Simulation summary

Crystal  Space group  Case  Theory  Remark  log10 of the bromine solubility (atoms per host atom) at 100 °C  log10 of the bromine solubility (atoms per host atom) at 400 °C  log10 of the bromine solubility (atoms per host atom) at 800 °C
Ni3Al  Pm-3m, No. 221  bromine interstitial, under 1 bar each of HBr and H2, if no compound forms  PBEsol on rescaled r2SCAN geometries  not checked against measurements; run without spin, though r2SCAN would give the crystal moments; the small cell strains the interstitial, raising its energy  -81.5  -47.6  -31.8